Computed values

ZrWN<sub>2</sub> [C2/m] was studied in r2SCAN meta-GGA, where its density ρ equals 11.36 g cm⁻³, its crystal binding energy relative to isolated atoms equals 6.99 eV per atom and its density of states at the Fermi energy equals 0.36 per eV per atom.

the URb<sub>3</sub>Te<sub>4</sub> (0 1 0) surface [P2/c, #13] was studied in r²SCAN+rVV10, where its ionization potential equals 3.8 eV.

Within r²SCAN+U, GaVO<sub>3</sub> [Pna2<sub>1</sub>] is found to have a calculated energy band gap of 1.4 eV.

Co<sub>2</sub>Ni [Pnma] (double counting: fixed, kelvin: 600) was studied in PBEsol+DMFT at 600 K with a fixed double counting, where its magnetic-ion contribution to the states at the poorer edge of the DMFT gap (0 if there is no gap or a wide band sets it) equals 0.00 %.

CeScCdH<sub>7</sub> [P4/nmm] was studied in r²SCAN+rVV10 (remark: the magnetic order is undecided), where its maximum local moment m<sub>max</sub> equals 0.94 μB, its magnetization equals 0.12 T, its abs((N_↑ − N_↓)/(N_↑ + N_↓)) at E<sub>F</sub> equals 41 % and its energy by which FM order is favored over the best competing order equals 3 meV per magnetic atom.

Within r2SCAN meta-GGA, Zn2PN3 [Cc] is found to have a compression modulus of 192 GPa.

CuAl3O6 [Pc] was studied in r2SCAN meta-GGA, where its net magnetization equals 0.0 μB per atom.

AuSn2SiAs3 [Pc] was studied in r2SCAN meta-GGA, where its volume per atom equals 24 A^3/atom.